Computed values

compound & space group & theory & result \\
\hline
AlBN₂ & Pmn2₁, orthorhombic & LC-ωPBE & calculated band-gap energy 11.10 eV \\
Al₂RuTi₃ & P4/mmm, tetragonal & SevenNet-0 (machine-learned potential) & volume per atom 15.8 Å³/atom \\